Calculated properties

crystal	space group	case	theory	result
Al<sub>3</sub>N<sub>4</sub>Y	Cm	point defect Sb<sub>Al</sub>, alloy with ordered site occupancy, 2a crystallographic site with 4 adjacent nitrogen atoms, 1.96 Å away on average	r²SCAN	Bader charge on Sb for defect charge state q = +2 2.23 e; Bader charge on Sb for defect charge state q = +1 1.66 e; Bader charge on Sb for defect charge state q = 0 1.36 e; Bader charge on Sb for defect charge state q = -2 0.34 e
3C-carborundum	F-43m	point defect Sb<sub>C</sub>	r²SCAN	Bader charge on Sb for defect charge state q = +1 -1.68 e
cubic gallium monophosphide	-	point defect Sb<sub>P</sub>	r²SCAN	Bader charge on Sb for defect charge state q = 0 -0.44 e
hafnon (hafnium(IV) silicate)	-	point defect Sb<sub>Hf</sub>	r²SCAN	Bader charge on Sb for defect charge state q = +1 3.14 e; Bader charge on Sb for defect charge state q = -1 2.17 e
rutile titanium(IV) oxide	-	point defect Sb<sub>Ti</sub>	r²SCAN	Bader charge on Sb for defect charge state q = +1 3.15 e